* Nb3Au2 (I4/mmm), Co substituting for Au, 25% Co: hybrid DFT (HSE06) density of states within about 0.4 eV of the Fermi level 0.597 states/eV per atom
* Ta3W2Fe (P4/mmm): MS-B86bl density of states within about 0.4 eV of the Fermi level 0.666 states/eV per atom, spin polarisation near the Fermi level 20.03 %, largest spin moment on one atom 1.285 μB
* SnSi5CGe5 (Pmm2), neutral Si vacancy (site 2 of 5), 48-atom cell: hybrid DFT (HSE06) density of states within about 0.4 eV of the Fermi level 0.135 states/eV per atom
* gamma-Ag9In4: r2SCAN+D4 density of states within about 0.4 eV of the Fermi level 0.211 states/eV per atom
* Ca2AgCu3Sn4 (C222), zirconium at the calcium position (ZrCa), 1 in 6: v2-sregTM density of states within about 0.4 eV of the Fermi level 0.369 states/eV per atom
* Nb5Te (Cmmm): DFT (r2SCAN) density of states within about 0.4 eV of the Fermi level 0.711 states/eV per atom
* MgLa2Ir3Ge4 (P-4m2), indium at the magnesium position (InMg), 1 in 4: rev-vdW-DF2 density of states within about 0.4 eV of the Fermi level 0.576 states/eV per atom
* TiBr2I (Ama2), neutral vacancy on the titanium sublattice (VTi), 32-atom cell: optB88-vdW density of states within about 0.4 eV of the Fermi level 0.717 states/eV per atom, spin polarisation near the Fermi level 8.61 %, largest spin moment on one atom 0.351 μB